DFT results

## rutile GeO2 (P42/mnm), F on O's site next to Si on Ge's site, charge +1, C2v symmetry
RPBE at r2SCAN's lattice results
length of the shortest Si–O bond at the defect center: 1.711 Å
average F–Ge bond length over 2 bonds to the defect F: 2.036 Å